First-principles data

[r2SCAN+rVV10] amorphous SiO2 with a surface OH density of 4.1 nm⁻², band of the O-H stretch of hydrogen-bonded OH bonded to Si (the lower in wavenumber of 2 such; one mode per cell) at the reacting site after the step O-H* + O-Ru(C5H5)* → (O)2Ru* + CpH (earlier: RuCp2 binds at O-H and loses Cp as CpH), computational cell 1.5 nm² in area (remark: such values missed their lab check in r2SCAN+rVV10; one small patch, and a learned potential made the glass; the product may have lower forms): ω_harm = 3453 1/cm, harmonic frequency with H replaced by D = 2519 1/cm